We ran HSE on Ru2N in I41/amd (remark: doubtful: it includes the strain energy of another functional's geometry) and found that its ΔE<sub>f</sub> is 0.6 eV atom⁻¹.

When TaW4MoN6 in P-6m2 (+3% biaxial strain in the (11-20) plane, other dimensions held) is calculated with r²SCAN, the DOS near E<sub>F</sub> (about ±0.4 eV) is 0.505 states/eV per atom, the strain energy is 36.64 meV/atom and the average in-plane stress (σ<sub>xx</sub> + σ<sub>yy</sub>)/2 (tensile > 0) is 17.34 GPa.

When ordered CdS0.2Se0.2Te0.6 in #8 is calculated with GGA-PBEsol, the calculated smallest direct gap is 0.321 eV.

When V<sub>2</sub>IrNi<sub>2</sub>Si<sub>4</sub> in P3m1, trigonal (ε = +2% along [0001], all other strain components zero) is calculated with GGA-PBEsol, the avg. NN distance r<sub>NN</sub> is 2.382 Å, the minimum distance from Ni to its nearest neighbors is 2.358 Å and the maximum distance from Ni to its first-shell neighbors is 2.461 Å.